Simulation summary

formula	symmetry	case	method	result
CrRu2ZnHg	Pmmn	-	BEEF-vdW	density of states within about 0.4 eV of the Fermi level 0.869 states/eV per atom
Mg3Y2CuAu	C2	ordered, space group C2	MGGAC	density of states within about 0.4 eV of the Fermi level 0.558 states/eV per atom
TaTiW2	P42/mmc	-	DFT (LDA)	density of states within about 0.4 eV of the Fermi level 1.159 states/eV per atom
ordered Cs0.75Rb0.25GaH	Pm	-	DFT (r2SCAN)	density of states within about 0.4 eV of the Fermi level 0.240 states/eV per atom
Fe12Si5	R32	-	DFT-PBEsol	density of states within about 0.4 eV of the Fermi level 0.982 states/eV per atom; spin polarisation near the Fermi level -30.83 %; largest spin moment on one atom 2.267 μB
LaCo4B	P6/mmm	spins ferromagnetic	hybrid DFT (HSE06)	density of states within about 0.4 eV of the Fermi level 0.491 states/eV per atom; spin polarisation near the Fermi level -39.54 %; largest spin moment on one atom 2.087 μB
Nb5Al3C	P63/mcm	-	DFT (r2SCAN)	density of states within about 0.4 eV of the Fermi level 0.475 states/eV per atom
Ge8SiC7	P3m1	0.5 GPa	DFT (LDA)	density of states within about 0.4 eV of the Fermi level 0.235 states/eV per atom
Ni2Cu4Al9	P-3m1	5 GPa	DFT-PBEsol	density of states within about 0.4 eV of the Fermi level 0.228 states/eV per atom
Cu4P6N12O	I-43m	-	r²SCAN+D4	density of states within about 0.4 eV of the Fermi level 0.403 states/eV per atom; spin polarisation near the Fermi level -72.84 %; largest spin moment on one atom 0.552 μB
Hf4CoGa	P4/mcc	-	DFT-PBEsol	density of states within about 0.4 eV of the Fermi level 1.154 states/eV per atom
PdSn3P4	Fmm2	-	BEEF-vdW	density of states within about 0.4 eV of the Fermi level 0.142 states/eV per atom